G-phase Al12Mn
functional: r2SCAN, with independent particles
imaginary part of the film's refractive index at 248 nm: 3.25
n (film, λ = 248 nm): 0.67

hexagonal Pb2Pd3Sb(11-22) (No. 194)
functional: DFT-r2SCAN
work function φ: 4.32 eV